At the DFT-LDA level, a parallel bilayer of HfS2 on H-MoTe2 sliding from AbA BcA to AbA CaB stacking (sites lettered from the bottom, anions in capitals, strained to a common lattice) (remark: not checked against measurements) shows a lattice const. of 3.511 Å.
According to r2SCAN meta-GGA, an In atom (bonded to 5 O at 2.05 to 2.17 Å) in a-In–Ga–Zn–O with cation ratio In:Ga:Zn = 2:1:1 (defect-free, quenched sample 2) (remark: such values missed their lab check, which had only other elements; a learned potential made the glass; the sign means little, as η is near 1) has a ¹¹⁵In quadrupole coupling C_Q (eQV_zz/h) of -171 MHz and an asymmetry parameter of the nuclear quadrupole interaction of 1.
At the r2SCAN with half a core hole level, an O atom (neighbours Ga at 1.82 Å (which has 4 O), Zn at 1.89 Å (4 O), Zn at 2.03 Å (4 O)) in amorphous In-Ga-Zn oxide (In:Ga:Zn = 1:1:2) (defect-free, quenched sample 3, 1 eV broadening, energy scale calibrated to ZnO's measured peak) (remark: such values missed their lab check; a learned potential made the glass) shows an oxygen K-edge XAS onset (0.25 Mb cross-section threshold) of 532.33 eV, a center of mass of the O K-edge XAS spectrum between 528 and 548 eV of 538.72 eV and an O K-edge NEXAFS peak energy (sole peak) of 536.7 eV.
According to r2SCAN on HSE06 geometries, substitutional Ni on the Zn site in wurtzite OZn (space group P6_3mc, #186) (charge +1, spin 3/2, about C3v symmetry, nucleus: Zn with 4 O at 1.96 to 2.03 Å, 3.22 Å from the atom with the most spin, mean of 3 alike) has a C_Q(⁶⁷Zn) of 10.2 MHz and a local spin population from Voronoi analysis of 0.006 electrons.
At the PBEsol on r2SCAN+rVV10 geometries level, paired Y_Zr and V_O at the 180° DW on (010) in o-ZrO2 (Pca2_1) (with the tetragonal pattern reversed and the polar layers in register, which is locally Pbca, charge +1, defect at (0, 0, 0) and (0.25, -0.25, 0.25) of the non-polar parent's cell, 3-fold O site, one defect per 54 Å² of wall, wall moving with oxygen crossing the cation plane) (remark: not checked against measurements; the defect's form is only metastable; uncorrected for its images' field, which can attract the wall) shows an easier-direction activation barrier for a domain-wall step across the defect of 0.803 eV, a migration barrier for the domain-wall step through the defect, harder direction of 0.884 eV, an E_a for domain-wall motion past the defect (overall, easy direction) of 0.858 eV and an overall DW propagation barrier across the defect site (harder direction) of 0.884 eV.
According to detailed balance with unit sticking on rev-vdW-DF2, Al(CH3CH(CH2)CH3)3 adsorbed on Al-terminated Al3Ta(110) (remark: this method missed its lab check on binding energies; some starts fell apart, so it may be short-lived) has a log10 k_des (s⁻¹) at 200 °C of 6.9, a log10 k_des (s⁻¹) at 300 °C of 9.0 and a log10 k_des (s⁻¹) at 400 °C of 10.5.
According to HSE06 ΔSCF on r2SCAN+rVV10 geometries, a C atom (in C5H11O2; bonded to H, 2 O and C) of reacted tBuCOOH (turned into C5H11O2 (with H from the slab, on Si)) on (2×1)-reconstructed Si0.5Ge0.5(100) with each dimer atom capped by a single H (coverage 0.82 per nm²) (remark: one random arrangement of the alloy; other products may be lower) has an E_B(C 1s) (adsorbate-free surface E_vac = 0, calibrated to one experimental line) of 292.40 eV.
According to r2SCAN meta-GGA, a complex of an interstitial C atom and a B substitutional in diamond cubic Si (space group Fd-3m, #227) (charge +1, C3v symmetry, atom: the defect's C, with 1 B and 3 Si as neighbours) (remark: the structure may be metastable in r2SCAN) has an Einstein wavenumber ν̃_E in the stiffest direction with the remaining atoms held fixed of 968 cm^-1, a single-atom vibrational frequency along the axis of intermediate stiffness with all other atoms frozen of 457 cm^-1 and an Einstein wavenumber along the softest principal axis (all other atoms fixed) of 442 cm^-1.
At the r2SCAN-D4//ωB97X-D3(BJ) level, the gas-phase dissociation Ru(acac)(CO)2 → Ru(acac)(CO) + CO (acac: acetylacetonato) (remark: not checked against measurements) shows a BDE(0 K) of 2.61 eV.
According to scalar-relativistic Hartree-Fock, the beryllium–sodium neutral-atom pair in isolation (lowest electronic state found, relative to the separate atoms) (remark: not checked against measurements) has an energy relative to the separated atoms at R = 2 Å of 1.555 eV, an energy relative to the separated atoms at R = 2.2 Å of 0.800 eV, an energy relative to the separated atoms at R = 2.4 Å of 0.359 eV and an energy relative to the separated atoms at R = 2.6 Å of 0.119 eV.
According to r2SCAN-D4/SMD//B3LYP-D4 with 12 explicit outer waters, the aqueous half-reaction [MoO3F2(H2O)]²⁻ + H⁺ + e⁻ ⇌ [MoOF2(OH)3]²⁻ (remark: the method's mean absolute error on like measurements is 0.30 V) has a standard-state reduction potential referenced to SHE of -0.37 V.
At the rev-vdW-DF2 level, the NO adsorbate layer on the mixed Si–Ti termination of C54 TiSi2(131) (axis convention a < b < c) (1.11 nm² cell) (remark: at best metastable in rev-vdW-DF2) shows a work function of the adsorbate-covered surface at 9.0 per nm² of 6.50 eV and a mean Bader partial charge summed over each adsorbate, at 9.0 adsorbates per square nanometer of -1.71 e.